Simulation summary

r²SCAN+rVV10 gives Pca21 PtGeSe(010) on P-4m2 InGaAs2(001) [zincblende (100)] a W$_{sep}$ of 0.76 J/m², a minimum atom–atom distance between film and substrate of 2.54 angstrom and an interface dipole Δ of 0.55 eV. r²SCAN+rVV10 gives Co(0001) on LaOBr(001) (matlockite structure) an interfacial spacing d of 2.54 angstrom. r²SCAN+rVV10 gives a hexagonal Ru(10$\bar{1}$0)/tetragonal BPO$_{4}$(100) stack (remark: this method failed a lab check: work of separation) a W$_{sep}$ of 0.48 J/m². r²SCAN with HSE06 band edges predicts that a Sb$_{3}$Ru/a-HfO$_{2}$ gate stack (remark: a learned potential made the glass; doubtful) has a p-type SBH of 3.029 eV.